Mn in the Σ = 5 (310) symmetric tilt boundary of fcc Rh, tilt axis [001], occupying Rh lattice sites, 1.09 solutes per nm²; r2SCAN + Landauer transport (remark: this method missed its lab check on pure metals' clean boundaries; what a magnetic solute adds depends strongly on the functional; may not be converged); specific resistance of the spin-up channel: 1.05 fΩ m²; spin-down areal resistance: 1.03 fΩ m²
aqueous cleavage of the Si-O bond of SiF3-OPO(OH)2 (a cluster model of phosphosilicate glass) by HF with H3O⁺, extra explicit H2O: 3, etchant: 1 mol/L, preassociated, mechanism: associative; B3LYP-D4/C-PCM (remark: this method missed its lab check); G(top) − G(bottom) at 25 °C for the two points that set the ωB97M-V barrier: 22.9 kJ mol⁻¹
initially bare Si(100), with buckled dimers (p(2×2)), after adsorbing 1.7 Cl per nm², removal of one surface atom as SiCl(g), 1.18 nm² cell; HSE06//r2SCAN+rVV10 (remark: not checked against measurements; an upper bound); removal energy of the most easily removed site found, with surface species providing any ligands: 5.94 eV
wurtzite GaN (P6₃mc, no. 186), O interstitial (Oᵢ), zero net charge; HSE06; dNN(O–N): 1.44 Å; O–N stretching force constant for the nearest N atom: 28.0 eV/Å²; dNN(O–Ga): 1.81 Å; O–Ga stretching force constant for the nearest Ga atom: 15.9 eV/Å²; O–Ga distance to the 2nd nearest Ga atom: 1.95 Å; bond-stretching force constant between oxygen and its 2nd closest gallium atom: 7.1 eV/Å²
c-CeO₂(110) (fluorite, Fm-3m, free-standing slab, 8 cation layers), H₂O uptake: 6 per 42 Å² per face; r2SCAN+rVV10 (remark: not checked against measurements); energy relative to the bulk cubic (fluorite, Fm-3m) phase and free H2O at 0 K: -264.8 meV per cation
diamond-cubic Ge, substitutional P next to the H interstitial (P_Ge–Hᵢ), global-minimum configuration found for each charge state; r2SCAN; defect relaxation volume for q = 0: 2.6 Å^3; slope of the defect formation energy versus biaxial strain in the (001) plane (tensile positive) for charge state 0: -15 meV/%; strain derivative of the defect formation energy for uniaxial stress along [110] (tensile strain positive), charge state 0, minimum over defect orientations: -24 meV/%; strain derivative of the defect formation energy for uniaxial stress along [110] (tensile strain positive), charge state 0, maximum over defect orientations: 9 meV/%
gaseous SbS2⁺, singlet, rearranged, cation of: antimony disulfide; ωB97X-D3(BJ); net atomic charge of antimony in the Hirshfeld scheme: 0.83 e; charge on each sulfur atom by Hirshfeld partitioning: 0.09 e
In-Ga-Zn oxide (amorphous, 10:1:1 metal atomic ratio), O atom (bonded to 3 In; 3.13 Å from the defect) at an O vacancy holding one H (charge +1; as H on metal; the missing O was bonded to 4 In; nearest metals In at 2.2 Å, In at 2.2 Å, In at 2.3 Å, In at 2.3 Å and In at 3.4 Å); r2SCAN (remark: such values missed their lab check; a learned potential made the glass); ¹⁷O QCC (C_Q): 2.54 MHz; η (EFG): 0.70
β-Si₃N₄ (P6₃/m, no. 176), Rh at the Si position (Rh_Si), overall spin moment 2 μB when the defect charge is -1, 3 μB when it is -2; HISS (remark: such values missed their lab check); reorganisation energy λ for q = -1, starting at the q = -2 equilibrium geometry: 0.86 eV; Huang–Rhys factor for lattice relaxation after the charge-state change -2 → -1, evaluated in charge state -1: 16; ħΩ (charge -1, -1/-2 configuration coordinate): 44 meV; reorganisation energy λ for q = -2, starting at the q = -1 equilibrium geometry: 0.93 eV; Huang–Rhys factor for lattice relaxation after the charge-state change -1 → -2, evaluated in charge state -2: 18; ħΩ (charge -2, -1/-2 configuration coordinate): 45 meV
wurtzite GaN with 16.7% Mg and 16.7% Zr on the cation sublattice, (0001) film, biaxial strain ε = -2%, one quasi-random cation arrangement in a Ga₃₂Mg₈Zr₈N₄₈ cell; LDA (remark: the same calculation in r2SCAN+rVV10 missed its lab check); electronic dielectric constant in the basal plane: 6.12; extraordinary component of the high-frequency dielectric tensor, E ∥ c: 6.36
bixbyite-type Y₂O₃(111) prehydroxylated with 3.1 OH/nm² in bridge sites, after uptake of 3.1 HF/nm², periodic surface cell, 1.94 nm² in area; r2SCAN+rVV10 (remark: a rebuilt layer, which a real surface needn't reach); valence band edge of the top half of the slab, referenced to the vacuum level: -5.21 eV; conduction band minimum of the slab's upper half relative to vacuum: -1.02 eV
gaseous FeOF⁺, quintet, cation of: fluorooxoiron; r2SCAN-D4//ωB97X-D3(BJ) (remark: a ground state's spin is unsure); electronic energy of the septet state with respect to the quintet state: 0.65 eV
CHCCH on W(110); RPBE//rev-vdW-DF2 (remark: the same calculation in rev-vdW-DF2 missed its lab check); ΔEf [CH₄(g)/H₂(g) reference]: 2.80 eV
trivalent Si center back-bonded to two Si atoms and one O atom near the Si(001)/HfO₂ interface, bottom interface Si(001)/HfO₂, no. 2, 0.6 Å on the Si side; HSE06 (remark: one site in one model); net spin magnetic moment in charge state +1: 0.00 μ_B; length of the shortest bond formed by the Si atom, with O, charge state +1: 1.592 Å; IAO charge on the silicon atom (q = +1): 0.83 e
gas-phase ion-pair formation e⁻ + BuPO3H2 → CH2CH2P(O)(OH)2⁻ (rearranged) + C2H5⁺ + e⁻, parent molecule: butylphosphonic acid; ωB97M-V//ωB97X-D3(BJ) (remark: not checked against measurements); thermodynamic threshold energy at 0 K: 8.31 eV
electron-induced cleavage of a free Ta(OH)₃ molecule into neutral Ta(OH)₂, the OH⁺ fragment ion and 2 outgoing electrons; ωB97M-V//ωB97X-D3(BJ) (remark: not checked against measurements; a ground state's spin is unsure); thermodynamic threshold energy at 0 K: 18.20 eV